Relaxed structures from a DFT study of these cases:
- N on O's site with added H near the interface of amorphous Al2O3 on amorphous In3GaZn2O8
- N on O's site near the interface of amorphous Al2O3 on amorphous In3GaZn2O8

They can include metastable forms and reference structures, such as a clean host or a free molecule. Learned potentials proposed many of the starting structures, and made any amorphous part.

A periodic cell (Al52Ga10HIn30NO157Zn20, charge +5, net moment 1 μB), relaxed in HSE06:
271
Lattice="11 0 0 0 11 0 0 0 26.1985" pbc="T T T"
O 0.38 10.062 0.222
O 7.567 9.474 0.276
In 8.291 3.551 0.399
In 2.595 3.751 0.614
O 5.554 7.159 0.6
Zn 6.981 0.247 0.824
Zn 3.652 0.348 0.802
Ga 5.752 5.275 1.024
In 9.44 9.157 1.043
O 9.289 5.18 1.057
In 3.519 7.474 1.11
O 6.022 3.225 1.159
O 1.384 7.715 1.181
O 3.873 5.226 1.405
In 0.143 6.034 1.383
Zn 0.087 2.493 1.602
O 9.223 2.31 1.754
O 3.29 9.674 1.767
O 3.304 2.065 1.94
Zn 1.353 9.742 1.958
O 1.077 4.044 2.296
O 5.84 0.183 2.438
O 9.504 7.548 2.358
O 0.849 0.85 2.568
O 8.85 10.575 2.55
O 6.569 5.647 2.708
Zn 8.485 5.836 2.683
In 5.345 2.174 2.756
O 4.006 7.242 3.206
Zn 3.991 5.138 3.363
Ga 10.307 0.181 3.473
Ga 2.32 1.577 3.468
Zn 8.878 2.804 3.54
O 0.223 9.511 3.616
In 4.242 9.506 3.594
O 0.555 6.543 3.692
O 7.173 2.021 3.969
O 9.486 4.557 4.104
Ga 10.205 7.81 4.053
In 7.222 10.752 4.074
O 4.62 3.501 4.209
O 6.113 9.001 4.195
O 3.446 0.366 4.325
In 0.618 4.473 4.335
Zn 2.33 7.136 4.269
In 6.249 6.936 4.381
O 10.09 1.566 4.662
O 2.58 5.291 4.839
O 1.702 2.6 4.904
O 8.442 7.171 4.865
O 2.903 8.735 5.224
Zn 1.147 9.536 5.341
O 8.771 10.297 5.513
In 6.246 2.917 5.583
O 6.721 5.018 5.575
O 10.73 8.202 5.873
O 6.286 0.535 5.997
In 8.793 5.161 5.983
Zn 4.271 0.491 6.053
In 3.171 3.818 6.055
O 5.175 7.074 6.185
In 8.982 1.199 6.365
Zn 1.09 1.552 6.502
O 4.49 2.353 6.644
O 0.042 4.817 6.602
In 8.652 8.493 6.576
O 8.097 3.109 6.722
O 1.235 10.678 6.86
Zn 0.244 6.709 7.032
In 3.831 8.265 7.09
Zn 5.739 5.561 7.167
O 9.195 6.621 7.508
O 2.048 2.886 7.655
O 4.193 10.305 7.736
O 10.56 1.775 7.799
O 4.086 4.706 7.943
O 1.728 7.794 7.857
O 7.136 8.914 7.926
In 6.311 10.864 8.031
Ga 0.998 9.491 8.191
O 8.148 0.815 8.279
In 0.3 3.693 8.459
In 3.888 2.617 8.677
In 7.5 2.98 8.732
O 6.739 5.021 8.805
O 10.257 9.452 8.891
O 5.741 1.74 9.029
Zn 8.503 5.889 9.131
O 4.338 7.651 9.09
In 9.813 0.503 9.335
O 9.501 4.197 9.452
In 6.439 8.156 9.7
In 4.664 5.479 9.813
Zn 2.28 7.539 9.82
O 1.841 9.652 9.859
In 3.805 10.366 9.919
O 5.865 10.108 10.197
O 3.054 1.293 10.261
O 1.537 3.739 10.41
O 0.408 6.929 10.431
O 8.455 7.426 10.408
Ga 10.124 8.234 10.368
H 0.44 2.095 10.685
O 7.758 2.367 10.701
O 4.483 3.562 10.671
O 10.917 1.293 10.87
O 5.953 6.582 11.047
Zn 5.865 2.108 11.063
O 3.036 6.24 11.154
N 8.461 10.648 11.245
Ga 2.91 2.816 11.329
Zn 1.037 10.732 11.336
In 8.981 3.713 11.477
In 1.121 5.409 11.686
O 10.438 9.504 11.696
O 3.759 9.371 11.884
O 8.276 0.157 12.243
Zn 7.696 6.817 12.236
In 4.497 7.373 12.296
Zn 5.625 10.24 12.301
O 10.726 3.932 12.388
O 5.522 1.093 12.642
O 7.891 4.928 12.708
O 6.235 8.484 12.821
O 1.716 0.127 13.088
O 2.93 2.908 13.174
Ga 10.116 9.01 13.436
O 8.729 7.844 13.582
In 2.608 9.322 13.63
O 0.916 5.589 13.878
O 3.5 7.434 14.024
O 0.762 8.384 13.955
Ga 1.907 1.627 14.062
Al 10.892 4.17 14.104
O 5.854 3.579 14.192
Ga 6.188 1.685 14.258
Al 7.593 4.181 14.3
O 8.009 2.322 14.366
Zn 4.039 4.015 14.478
In 7.098 8.668 14.673
O 0.654 2.757 14.755
O 6.598 10.703 14.806
O 9.737 10.107 14.932
O 9.453 4.511 15.022
Al 0.802 6.955 14.968
O 7.293 5.599 15.434
In 9.183 1.07 15.509
O 3.085 9.319 15.654
O 1.964 0.969 15.856
O 4.132 5.616 15.874
O 10.255 7.207 15.871
Al 3.707 7.523 15.857
Al 8.982 5.94 15.999
O 5.664 7.635 15.987
O 5.392 1.565 16.074
O 2.001 6.741 16.184
O 3.067 3.362 16.291
Al 9.873 8.934 16.332
Al 6.274 0.09 16.503
Al 5.818 5.803 16.455
Al 2.009 10.359 16.49
Al 1.216 2.528 16.573
O 8.151 8.509 16.6
Al 2.469 5.083 16.701
O 10.446 1.991 16.874
O 7.951 0.354 17.014
O 0.719 4.257 17.035
O 0.417 9.681 17.02
Al 4.631 2.802 17.105
O 5.779 4.145 17.335
O 5.574 9.78 17.408
Al 9.864 3.575 17.488
Al 6.633 8.236 17.531
O 8.972 5.134 17.574
O 3.808 7.788 17.834
O 8.144 2.871 17.922
O 6.704 6.392 17.99
O 2.789 10.495 18.105
Al 7.337 4.443 18.172
O 2.606 5.27 18.444
Al 4.176 9.402 18.389
Al 7.98 1.244 18.531
O 1.515 2.344 18.509
O 4.216 1.986 18.599
Al 0.778 9.593 18.79
Al 2.74 6.944 18.963
Al 2.656 1.084 19.07
Al 1.146 4.383 19.089
O 6.491 0.595 19.213
O 10.402 3.48 19.229
O 1.388 8.028 19.2
O 6.865 8.527 19.281
O 10.16 9.099 19.354
O 9.42 0.871 19.477
Al 10.978 1.783 19.52
O 0.1 5.775 19.462
O 0.936 0.163 19.601
Al 7.262 6.801 19.744
O 7.584 4.737 19.908
Al 9.492 5.054 20.005
Al 10.688 7.433 19.976
Al 5.151 1.517 20.11
O 8.973 6.812 20.058
O 4.547 9.371 20.154
Al 6.401 9.957 20.368
Al 9.493 10.343 20.382
O 3.488 6.767 20.542
O 3.422 0.866 20.629
O 1.922 4.244 20.834
O 5.978 6.367 20.889
O 6.001 2.816 21.026
O 7.988 10.204 21.139
O 0.592 1.896 21.215
Al 4.872 7.718 21.341
Al 6.183 4.621 21.367
O 5.639 0.336 21.463
Al 1.006 0.193 21.606
Al 2.99 5.466 21.615
O 2.08 9.798 21.586
Al 3.83 10.362 21.636
O 9.885 4.64 21.662
O 0.154 7.439 21.675
O 10.448 10.433 21.818
O 6.191 8.777 21.97
Al 1.44 3.098 22.103
O 4.408 4.564 22.201
Al 6.576 1.656 22.383
Al 1.709 8.155 22.421
Al 0.139 5.759 22.567
O 3.669 8.341 22.577
O 8.23 2.278 22.732
Al 7.547 9.567 22.728
O 1.933 6.296 22.758
O 7.228 4.851 22.855
O 2.816 2.45 23.042
Al 8.854 4.084 23.002
O 0.683 4.053 23.322
O 4.011 10.919 23.379
O 1.084 0.482 23.463
Al 4.2 3.418 23.537
O 8.973 8.873 23.517
Al 10.426 9.956 23.498
O 7.061 0.083 23.624
O 5.628 2.386 23.725
O 9.857 5.863 23.815
Al 2.713 0.916 23.94
O 0.765 8.817 23.888
O 5.039 6.47 24
Al 6.567 5.769 24.237
Al 4.169 7.925 24.22
Al 8.605 1.52 24.312
Al 5.448 10.815 24.411
Al 9.261 7.348 24.462
O 9.877 0.311 24.604
O 9.383 3.354 24.628
O 5.417 9.099 24.826
O 7.568 7.098 24.886
Al 0.108 3.85 24.955
O 4.045 3.396 25.315
Al 0.576 0.611 25.375
O 2.837 8.037 25.352
O 2.38 0.63 25.603
Al 5.725 2.597 25.608
O 6.599 4.611 25.577
Al 1.047 8.404 25.644
O 7.504 1.801 25.69
O 10.294 7.767 25.819
Al 6.561 8.207 25.845
O 5.226 0.779 25.88
O 0.497 2.34 25.864
O 1.049 4.946 25.962

A periodic cell (Al52Ga10HIn30NO157Zn20, charge +5, net moment 1 μB), relaxed in HSE06:
271
Lattice="11 0 0 0 11 0 0 0 26.1985" pbc="T T T"
O 0.38 10.059 0.221
O 7.567 9.47 0.276
In 8.292 3.543 0.402
In 2.594 3.745 0.615
O 5.557 7.156 0.607
Zn 6.979 0.242 0.824
Zn 3.652 0.342 0.801
Ga 5.752 5.269 1.025
In 9.44 9.153 1.042
O 9.289 5.173 1.06
In 3.519 7.468 1.109
O 6.022 3.218 1.16
O 1.383 7.711 1.18
O 3.873 5.22 1.405
In 0.142 6.03 1.38
Zn 0.087 2.484 1.601
O 9.223 2.301 1.757
O 3.289 9.669 1.765
O 3.305 2.058 1.94
Zn 1.353 9.738 1.958
O 1.078 4.034 2.293
O 5.84 0.174 2.438
O 9.502 7.542 2.355
O 0.849 0.842 2.572
O 8.85 10.569 2.553
O 6.569 5.638 2.71
Zn 8.484 5.829 2.685
In 5.343 2.166 2.758
O 4.007 7.236 3.205
Zn 3.992 5.131 3.364
Ga 10.307 0.173 3.478
Ga 2.321 1.569 3.468
Zn 8.879 2.792 3.544
O 0.222 9.502 3.614
In 4.245 9.501 3.59
O 0.554 6.534 3.686
O 7.171 2.012 3.969
Ga 10.204 7.8 4.048
O 9.487 4.546 4.104
In 7.223 10.746 4.076
O 4.62 3.494 4.212
O 6.113 8.997 4.204
O 3.455 0.363 4.324
In 0.619 4.464 4.331
Zn 2.329 7.128 4.263
In 6.248 6.929 4.381
O 10.088 1.556 4.67
O 2.578 5.284 4.838
O 1.7 2.591 4.902
O 8.441 7.16 4.86
O 2.901 8.728 5.217
Zn 1.144 9.525 5.338
O 8.774 10.29 5.513
In 6.248 2.905 5.586
O 6.723 5.006 5.578
O 10.728 8.189 5.868
O 6.296 0.533 6.008
In 3.17 3.807 6.05
In 8.793 5.149 5.983
Zn 4.276 0.48 6.054
O 5.17 7.06 6.182
In 8.983 1.185 6.378
Zn 1.084 1.544 6.501
O 4.492 2.342 6.644
O 0.038 4.806 6.604
In 8.652 8.483 6.569
O 8.1 3.096 6.727
O 1.229 10.669 6.855
Zn 0.241 6.698 7.03
In 3.826 8.259 7.08
Zn 5.736 5.547 7.166
O 9.192 6.613 7.504
O 2.046 2.876 7.651
O 4.19 10.298 7.73
O 10.559 1.761 7.809
O 4.083 4.694 7.94
O 1.722 7.788 7.85
O 7.131 8.904 7.911
In 6.311 10.857 8.041
Ga 0.989 9.484 8.186
O 8.15 0.808 8.302
In 0.298 3.681 8.456
In 3.889 2.61 8.673
In 7.508 2.97 8.738
O 6.736 5.008 8.808
O 10.245 9.441 8.883
O 5.748 1.744 9.039
Zn 8.493 5.89 9.124
O 4.327 7.63 9.073
In 9.816 0.481 9.354
O 9.482 4.185 9.443
In 6.421 8.13 9.67
In 4.647 5.474 9.81
Zn 2.266 7.531 9.81
O 1.832 9.64 9.855
In 3.79 10.36 9.916
O 5.848 10.08 10.166
O 3.064 1.295 10.252
O 1.533 3.74 10.4
O 0.393 6.912 10.415
O 8.442 7.427 10.402
Ga 10.116 8.228 10.369
H 0.479 2.084 10.648
O 7.755 2.371 10.737
O 4.473 3.564 10.675
O 10.951 1.291 10.851
O 5.941 6.578 11.038
Zn 5.843 2.118 11.068
O 3.028 6.247 11.151
Ga 2.9 2.812 11.324
Zn 1.016 10.705 11.348
N 8.312 0.239 11.395
In 8.978 3.76 11.471
In 1.122 5.412 11.684
O 10.423 9.498 11.679
O 3.77 9.378 11.881
Zn 7.686 6.842 12.238
Zn 5.678 10.241 12.248
In 4.499 7.383 12.288
O 10.725 3.936 12.384
O 8.633 0.391 12.476
O 5.544 1.083 12.638
O 7.875 4.946 12.706
O 6.255 8.484 12.807
O 1.715 0.126 13.084
O 2.926 2.904 13.168
Ga 10.114 9.027 13.423
O 8.734 7.85 13.587
In 2.616 9.327 13.627
O 0.92 5.593 13.872
O 0.763 8.392 13.947
O 3.509 7.439 14.02
Ga 1.9 1.626 14.059
Al 10.893 4.176 14.1
O 5.847 3.58 14.181
Ga 6.189 1.686 14.259
Al 7.586 4.188 14.3
O 8.002 2.338 14.389
Zn 4.034 4.015 14.475
In 7.1 8.672 14.672
O 0.654 2.762 14.752
O 6.612 10.707 14.808
O 9.743 10.108 14.937
O 9.451 4.525 15.007
Al 0.802 6.962 14.96
O 7.29 5.602 15.434
In 9.18 1.066 15.51
O 3.086 9.322 15.652
O 1.96 0.97 15.853
O 4.131 5.619 15.872
O 10.259 7.208 15.87
Al 3.707 7.525 15.854
Al 8.982 5.944 15.994
O 5.665 7.639 15.985
O 5.39 1.564 16.072
O 2.001 6.744 16.176
O 3.067 3.364 16.287
Al 9.876 8.933 16.328
Al 6.276 0.091 16.504
Al 5.816 5.806 16.455
Al 2.008 10.36 16.488
Al 1.214 2.53 16.571
O 8.154 8.506 16.601
Al 2.466 5.086 16.697
O 10.444 1.994 16.871
O 7.951 0.355 17.02
O 0.718 4.258 17.035
O 0.419 9.68 17.021
Al 4.63 2.803 17.102
O 5.779 4.146 17.332
O 5.576 9.781 17.407
Al 9.862 3.575 17.491
Al 6.635 8.237 17.53
O 8.97 5.133 17.567
O 3.807 7.79 17.831
O 8.143 2.871 17.928
O 6.702 6.393 17.99
O 2.792 10.498 18.102
Al 7.336 4.444 18.17
O 2.605 5.272 18.441
Al 4.176 9.404 18.387
Al 7.98 1.244 18.535
O 1.514 2.343 18.507
O 4.216 1.988 18.598
Al 0.777 9.592 18.79
Al 2.739 6.945 18.96
Al 2.657 1.085 19.068
Al 1.145 4.384 19.086
O 6.49 0.595 19.215
O 10.402 3.48 19.23
O 1.388 8.028 19.201
O 6.865 8.527 19.281
O 10.16 9.099 19.355
O 9.421 0.871 19.48
Al 10.979 1.783 19.521
O 0.098 5.775 19.462
O 0.938 0.162 19.601
Al 7.261 6.8 19.744
O 7.583 4.739 19.907
Al 9.491 5.054 20.007
Al 10.688 7.433 19.977
Al 5.151 1.519 20.109
O 8.973 6.812 20.059
O 4.547 9.371 20.153
Al 6.401 9.959 20.367
Al 9.493 10.343 20.383
O 3.487 6.766 20.539
O 3.422 0.868 20.627
O 1.923 4.242 20.832
O 5.977 6.368 20.89
O 6.002 2.817 21.026
O 7.988 10.204 21.14
O 0.593 1.894 21.215
Al 4.87 7.72 21.336
Al 6.182 4.622 21.368
O 5.638 0.336 21.463
Al 1.007 0.191 21.607
Al 2.99 5.465 21.613
O 2.084 9.798 21.587
Al 3.832 10.366 21.634
O 9.884 4.638 21.663
O 0.154 7.438 21.676
O 10.449 10.43 21.818
O 6.189 8.777 21.969
Al 1.442 3.097 22.102
O 4.408 4.564 22.2
Al 6.575 1.656 22.383
Al 1.711 8.153 22.421
Al 0.139 5.757 22.566
O 3.669 8.332 22.578
O 8.23 2.276 22.733
Al 7.546 9.565 22.727
O 1.932 6.292 22.756
O 7.227 4.849 22.856
O 2.818 2.449 23.041
Al 8.855 4.082 23.004
O 0.683 4.05 23.322
O 4.012 10.916 23.378
O 1.086 0.482 23.462
Al 4.201 3.419 23.538
O 8.972 8.868 23.516
Al 10.424 9.95 23.497
O 7.059 0.079 23.624
O 5.628 2.386 23.726
O 9.856 5.859 23.815
Al 2.715 0.916 23.94
O 0.766 8.815 23.888
O 5.036 6.459 24.015
Al 6.567 5.763 24.241
Al 4.168 7.917 24.221
Al 8.605 1.516 24.312
Al 5.448 10.808 24.411
Al 9.26 7.344 24.462
O 9.877 0.307 24.602
O 9.383 3.35 24.629
O 5.416 9.092 24.826
O 7.568 7.093 24.888
Al 0.108 3.846 24.955
O 4.045 3.392 25.317
Al 0.577 0.606 25.372
O 2.836 8.032 25.352
O 2.38 0.627 25.602
Al 5.725 2.593 25.609
O 6.601 4.605 25.581
Al 1.047 8.4 25.643
O 7.504 1.796 25.69
O 10.294 7.763 25.818
Al 6.56 8.202 25.847
O 5.226 0.773 25.88
O 0.497 2.335 25.864
O 1.049 4.941 25.962

A periodic cell (Al52Ga10HIn30NO157Zn20, charge +4, net moment 2 μB), relaxed in HSE06:
271
Lattice="11 0 0 0 11 0 0 0 26.1985" pbc="T T T"
O 0.377 10.064 0.219
O 7.559 9.476 0.274
In 8.279 3.549 0.413
In 2.59 3.742 0.63
O 5.546 7.159 0.606
Zn 6.979 0.247 0.842
Zn 3.646 0.349 0.811
Ga 5.744 5.274 1.032
O 9.289 5.179 1.052
In 3.504 7.47 1.109
In 9.428 9.15 1.056
O 6.007 3.219 1.162
O 1.366 7.71 1.174
O 3.867 5.22 1.409
In 0.147 6.016 1.41
Zn 0.073 2.48 1.613
O 9.209 2.312 1.765
O 3.281 9.67 1.76
O 3.289 2.063 1.948
Zn 1.347 9.747 1.961
O 1.068 4.028 2.307
O 5.827 0.18 2.44
O 9.492 7.538 2.362
O 0.835 0.84 2.576
O 8.84 10.575 2.551
O 6.568 5.642 2.711
Zn 8.487 5.816 2.693
In 5.33 2.172 2.77
O 3.987 7.238 3.191
Zn 4.001 5.148 3.376
Ga 10.295 0.163 3.493
Ga 2.3 1.575 3.482
Zn 8.872 2.793 3.563
O 0.214 9.496 3.609
In 4.249 9.5 3.586
O 0.551 6.526 3.677
O 7.159 2.02 3.954
O 9.486 4.554 4.105
Ga 10.197 7.79 4.057
In 7.216 10.758 4.102
O 4.626 3.511 4.22
O 6.126 8.986 4.163
O 3.441 0.363 4.306
Zn 2.323 7.13 4.269
In 0.617 4.459 4.359
In 6.275 6.929 4.399
O 10.087 1.565 4.661
O 2.573 5.288 4.843
O 1.7 2.591 4.927
O 8.447 7.164 4.878
O 2.911 8.733 5.204
Zn 1.149 9.511 5.334
O 8.792 10.299 5.515
In 6.266 2.885 5.599
O 6.739 4.997 5.589
O 10.739 8.176 5.863
Zn 4.235 0.482 6.048
O 6.24 0.506 5.959
In 8.809 5.145 6.003
In 3.186 3.823 6.06
O 5.144 7.045 6.16
In 9.114 1.167 6.439
Zn 1.115 1.554 6.581
O 4.493 2.342 6.643
O 0.038 4.802 6.614
In 8.685 8.498 6.598
O 8.143 3.078 6.702
O 1.227 10.677 6.824
Zn 0.251 6.699 7.071
In 3.824 8.262 7.085
Zn 5.751 5.563 7.172
O 9.206 6.617 7.515
O 2.063 2.904 7.665
O 4.184 10.304 7.714
O 1.721 7.834 7.825
O 10.577 1.722 7.931
O 4.102 4.702 7.941
O 7.119 8.887 7.893
In 6.299 10.848 7.998
O 8.13 0.785 8.237
Ga 0.957 9.536 8.193
In 0.301 3.659 8.498
In 3.913 2.626 8.682
In 7.543 2.981 8.71
O 6.763 5.01 8.798
O 10.229 9.457 8.89
O 5.774 1.754 9.008
Zn 8.526 5.888 9.15
O 4.353 7.623 9.064
O 9.495 4.19 9.46
In 9.567 0.468 9.602
In 6.469 8.151 9.694
In 4.668 5.485 9.818
Zn 2.271 7.54 9.779
O 1.866 9.65 9.819
In 3.803 10.366 9.922
O 5.842 10.094 10.141
O 3.082 1.306 10.248
O 0.395 6.834 10.279
Ga 10.158 8.214 10.345
O 1.572 3.743 10.409
O 8.475 7.415 10.418
H 0.458 2.052 10.669
O 7.862 2.276 10.658
O 4.526 3.56 10.669
O 10.932 1.277 10.924
Zn 5.935 2.058 11.017
O 5.959 6.59 11.043
O 3.034 6.267 11.143
N 8.411 10.505 11.243
Ga 2.947 2.821 11.329
Zn 1.067 10.726 11.317
In 8.995 3.681 11.487
In 1.118 5.426 11.649
O 10.755 9.291 11.706
O 3.779 9.394 11.888
Zn 7.723 6.832 12.249
Zn 5.771 10.248 12.23
In 4.501 7.41 12.281
O 10.74 3.95 12.383
O 8.572 10.663 12.448
O 5.56 1.091 12.605
O 7.898 4.918 12.693
O 6.263 8.472 12.815
O 1.761 0.172 13.068
O 2.955 2.933 13.172
Ga 10.075 9.115 13.388
O 8.77 7.836 13.61
In 2.583 9.337 13.614
O 0.876 5.67 13.845
O 3.485 7.447 14.006
Ga 1.915 1.658 14.055
Al 10.901 4.219 14.092
O 0.722 8.516 14.114
Ga 6.197 1.684 14.226
O 5.857 3.582 14.185
Al 7.593 4.184 14.292
O 8.009 2.338 14.354
Zn 4.049 4.037 14.464
In 7.137 8.703 14.655
O 0.701 2.829 14.755
O 6.584 10.72 14.802
O 9.459 4.52 15.024
Al 0.782 7.006 14.977
O 9.712 10.126 14.963
O 7.293 5.598 15.433
In 9.159 1.065 15.486
O 3.104 9.339 15.649
Al 3.705 7.542 15.832
O 1.944 0.982 15.851
O 4.134 5.629 15.859
O 10.254 7.195 15.923
Al 8.979 5.944 16
O 5.667 7.652 15.977
O 5.378 1.582 16.061
O 2.002 6.748 16.173
O 3.064 3.378 16.296
Al 9.884 8.933 16.312
Al 5.817 5.822 16.445
Al 6.253 0.107 16.49
Al 1.998 10.362 16.469
Al 1.207 2.545 16.562
O 8.152 8.527 16.602
Al 2.472 5.098 16.694
O 10.431 2.011 16.841
O 7.923 0.379 17.01
O 0.416 9.688 17.027
Al 4.625 2.814 17.095
O 0.715 4.269 17.058
O 5.768 4.161 17.335
O 5.568 9.799 17.41
Al 9.85 3.579 17.48
Al 6.63 8.254 17.517
O 8.961 5.138 17.58
O 3.805 7.798 17.83
O 8.131 2.881 17.931
O 6.699 6.405 17.987
O 2.777 10.506 18.098
Al 7.325 4.454 18.169
O 2.604 5.281 18.441
Al 4.165 9.414 18.376
Al 7.97 1.252 18.527
O 1.502 2.344 18.506
O 4.213 1.996 18.594
Al 0.774 9.602 18.787
Al 2.734 6.955 18.952
Al 2.651 1.091 19.059
Al 1.134 4.394 19.066
O 6.487 0.606 19.226
O 10.391 3.485 19.226
O 1.383 8.037 19.203
O 6.856 8.54 19.276
O 10.158 9.107 19.363
O 9.415 0.878 19.471
Al 10.974 1.791 19.522
O 0.092 5.783 19.463
O 0.93 0.168 19.611
Al 7.252 6.814 19.736
O 7.569 4.747 19.909
Al 9.482 5.06 19.996
Al 10.681 7.442 19.974
Al 5.144 1.531 20.107
O 8.964 6.819 20.056
O 4.535 9.383 20.149
Al 6.393 9.972 20.358
Al 9.488 10.354 20.381
O 3.478 6.776 20.534
O 3.412 0.883 20.624
O 1.912 4.249 20.828
O 5.97 6.382 20.888
O 5.993 2.826 21.03
O 7.979 10.215 21.137
O 0.58 1.903 21.22
Al 4.858 7.734 21.326
Al 6.177 4.634 21.364
O 5.624 0.346 21.464
Al 1 0.199 21.607
Al 2.979 5.473 21.604
O 2.081 9.808 21.593
Al 3.828 10.386 21.63
O 9.873 4.646 21.657
O 0.146 7.448 21.675
O 10.44 10.441 21.821
O 6.176 8.789 21.964
Al 1.431 3.109 22.102
O 4.399 4.575 22.197
Al 6.564 1.664 22.388
Al 1.704 8.161 22.421
Al 0.127 5.765 22.561
O 3.66 8.328 22.58
O 8.22 2.285 22.736
Al 7.533 9.576 22.722
O 1.92 6.296 22.751
O 7.218 4.859 22.857
O 2.81 2.463 23.042
Al 8.848 4.097 23.005
O 0.668 4.057 23.325
O 4.003 10.925 23.379
O 1.082 0.491 23.465
Al 4.192 3.434 23.54
O 8.958 8.877 23.51
Al 10.412 9.956 23.498
O 7.042 0.085 23.621
O 5.62 2.4 23.728
O 9.838 5.871 23.806
Al 2.709 0.928 23.943
O 0.755 8.821 23.886
O 5.02 6.452 24.027
Al 6.556 5.768 24.247
Al 4.157 7.914 24.222
Al 8.605 1.535 24.318
Al 5.437 10.809 24.415
Al 9.244 7.355 24.459
O 9.869 0.315 24.6
O 9.375 3.361 24.63
O 5.404 9.093 24.826
O 7.553 7.102 24.885
Al 0.102 3.846 24.963
O 4.035 3.397 25.319
O 2.822 8.034 25.349
Al 0.572 0.609 25.374
O 2.377 0.641 25.605
Al 5.714 2.594 25.613
O 6.597 4.612 25.587
Al 1.031 8.404 25.645
O 7.497 1.802 25.692
O 10.275 7.782 25.811
O 5.217 0.778 25.879
O 0.479 2.334 25.869
Al 6.549 8.209 25.851
O 1.045 4.938 25.971
